With r2SCAN, we obtain for diffusion of the pair of substitutional P and a vacancy on Rh sites along the Σ3 (111)[1-10] symmetric tilt grain boundary in CsCl-type RhAl (remark: not checked against measurements) a ΔE_seg (reference: same defect in bulk RhAl, negative = segregation favored) of -2.47 eV.